DFT results

With PBEsol, we obtain for NaBiTe2 (R3m) a ρ<sub>calc</sub> of 5.062 g/cm3, a nearest-neighbor distance averaged over all atoms of 2.934 Å, a cell length a of 5.247 Å, a unit cell dimension c of 20.11 Å and a mean Na-site bond distance (CN = 4) of 3.067 Å.

Calculations on a sheet of HfTi2Se6 (+2.4% uniaxial strain in its plane, at right angles to a shortest lattice vector, other dimensions held) with HSEsol (remark: doubtful: the step to a band edge, which was taken from another method's bands, may not hold here) yield a calculated min. direct gap of 0.743 eV.

With PBE+D3(BJ), we obtain for cubic Mg<sub>3</sub>ZnO<sub>4</sub> (Pm-3m) a V/N of 9 Å³/atom.

Calculations on orthorhombic Ca<sub>4</sub>Ni<sub>4</sub>Ge<sub>3</sub> (Cmcm) with PBE yield a cell length a of 4.175 Å, a b lattice parameter of 10.41 Å and a unit cell dimension c of 19.82 Å.

Calculations on orthorhombic SrPbTi<sub>2</sub>O<sub>6</sub> (Imm2) with rSCAN (remark: doubtful: it includes the strain energy of another functional's geometry) yield an E<sub>form</sub> of -3.0 eV per atom.

With PBE, we obtain for tetragonal Sr<sub>2</sub>TiSnO<sub>6</sub> (I4/m) (+2% [001] uniaxial strain) a V/N of 13 Å³/atom.

Calculations on tetragonal La<sub>2</sub>GaAlO<sub>6</sub> (P4/mmm) with PET-OMat-S (machine-learned potential) yield a Hill shear modulus of 109.8 GPa, a VRH Young's modulus of 274.5 GPa, a c<sub>11</sub> of 312.1 GPa, a c<sub>12</sub> of 119.3 GPa, a c<sub>13</sub> of 118.7 GPa and a c<sub>33</sub> of 309.4 GPa.

With r²SCAN+rVV10, we obtain for rhombohedral PdAu (R-3m) (-0.5% (10-10) biaxial strain) a calculated band-gap energy of 0.0 eV.